Simulation summary

compound & system & method & remark & initial-state Zn 1s core-level binding energy shift relative to the Zn average in the defect-free film [eV] & initial-state contribution to the Zn 1s binding energy shift, referenced to the same atom with no defect present [eV] \\
\hline
amorphous InGaZnO_x (In/Ga/Zn molar ratio 2/1/3) & Zn atom (bonded to 5 O; 2.81 Å from the defect) at interstitial H (charge +1; as a hydroxyl; nearest metals In at 2.7 Å, In at 2.8 Å, Zn at 2.8 Å, Zn at 2.8 Å and Ga at 3.1 Å) & DFT-r2SCAN & not checked against measurements; a learned potential made the glass; includes a lasting rearrangement of the glass; without the cell's charged background, about 0.2 eV higher per unit of positive charge; with the core hole its sign may differ & -0.06 & -0.01 \\
amorphous In-Zn oxide (In:Zn = 1:3) & Zn atom (bonded to 4 O; 3.64 Å from the defect) at an O vacancy (charge +2; the missing O was bonded to 4 Zn; nearest metals Zn at 1.9 Å, Zn at 2.1 Å, Zn at 2.4 Å, Zn at 2.9 Å and Zn at 2.9 Å) & DFT-r2SCAN & not checked against measurements; a learned potential made the glass; without the cell's charged background, about 0.2 eV higher per unit of positive charge; with the core hole its sign may differ & -0.34 & -0.11 \\
a-Ga-Zn-O (cation ratio Ga:Zn = 1:2) & Zn atom (bonded to 4 O; 2.74 Å from the defect) at interstitial H (charge -1; as H on metal; nearest metals Zn at 1.7 Å, Zn at 1.7 Å, Zn at 2.6 Å, Ga at 2.7 Å and Zn at 2.7 Å) & DFT-r2SCAN & not checked against measurements; a learned potential made the glass; usually not the lowest form at this charge; without the cell's charged background, about 0.2 eV higher per unit of positive charge; with the core hole its sign may differ & -0.14 & -0.01 \\
amorphous InGaZnO_x (In/Ga/Zn molar ratio 1/1/2) & Zn atom (bonded to 3 O; to 4 O without the defect; 2.57 Å from the defect) at an O vacancy with one H 4.3 Å away (charge -1; as H on metal; the missing O was bonded to 2 In and 2 Zn; the metals nearest to the vacant site are In at 1.7 Å, Zn at 1.9 Å, Zn at 2.0 Å, Zn at 2.6 Å and Zn at 3.3 Å) & DFT-r2SCAN & not checked against measurements; a learned potential made the glass; it may ionize in a larger cell; metals trap two of the electrons, and in HSE06 such forms are almost never as stable as charge +1; includes a lasting rearrangement of the glass; without the cell's charged background, about 0.2 eV higher per unit of positive charge; with the core hole its sign may differ & 0.67 & 1.00 \\
a-Ga-Zn-O (cation ratio Ga:Zn = 1:5) & Zn atom (bonded to 4 O; 3.11 Å from the defect) at an O vacancy holding one H (charge -1; as H on metal; the missing O was bonded to 4 Zn; nearest metals Zn at 1.6 Å, Zn at 1.8 Å, Zn at 2.1 Å, Zn at 2.3 Å and Zn at 3.1 Å) & DFT-r2SCAN & not checked against measurements; a learned potential made the glass; it may ionize in a larger cell; metals trap two of the electrons, and in HSE06 such forms are almost never as stable as charge +1; without the cell's charged background, about 0.2 eV higher per unit of positive charge; with the core hole its sign may differ & -0.01 & -0.17 \\
amorphous InGaZnO_x (In/Ga/Zn molar ratio 1/3/6) & Zn atom (bonded to 3 O; to 4 O without the defect; 2.74 Å from the defect) at an O vacancy holding two H (charge +2; as one H on metal and a hydroxyl; the missing O was bonded to 4 Zn; nearest metals Zn at 1.8 Å, Zn at 2.1 Å, Zn at 2.7 Å, Zn at 2.9 Å and Ga at 3.5 Å) & DFT-r2SCAN & not checked against measurements; a learned potential made the glass; without the cell's charged background, about 0.2 eV higher per unit of positive charge; with the core hole its sign may differ & 0.71 & 0.66 \\
amorphous In-Zn oxide (In:Zn = 1:5) & Zn atom (bonded to 4 O; 2.72 Å from the defect) at interstitial H (charge -1; as a hydroxyl; nearest metals Zn at 2.4 Å, Zn at 2.4 Å, Zn at 2.4 Å, Zn at 2.6 Å and Zn at 2.7 Å) & DFT-r2SCAN & not checked against measurements; a learned potential made the glass; metals trap two of the electrons, and in HSE06 such forms are almost never as stable as charge +1; includes a lasting rearrangement of the glass; without the cell's charged background, about 0.2 eV higher per unit of positive charge; with the core hole its sign may differ & 0.44 & 0.39 \\
a-In-Zn-O (cation ratio In:Zn = 1:2) & Zn atom (bonded to 4 O; 2.01 Å from the defect) at an O vacancy (charge +2; the missing O was bonded to 4 Zn; nearest metals Zn at 2.0 Å, Zn at 2.1 Å, Zn at 2.3 Å, Zn at 2.5 Å and Zn at 3.5 Å) & DFT-r2SCAN & not checked against measurements; a learned potential made the glass; includes a lasting rearrangement of the glass; without the cell's charged background, about 0.2 eV higher per unit of positive charge; with the core hole its sign may differ & 0.43 & 0.36 \\